Calculated properties

r2SCAN+rVV10 with HSE06 band edges predicts that a substitutional Zr impurity at the Pm site (ZrPm) in Cs3Pr2PmS6 [C2/m] (remark: further charges may be stable) has an emission FWHM at 300 K for hole capture in charge state 0 of 0.32 eV.
r2SCAN gives the (001) facet of Ba2NdRuO6 [C2/m] (a half-occupied layer of Nd termination above O) (remark: 4f moments left out) an on-site magnetic moment μ of the outermost Ru atoms of 1.44 μB.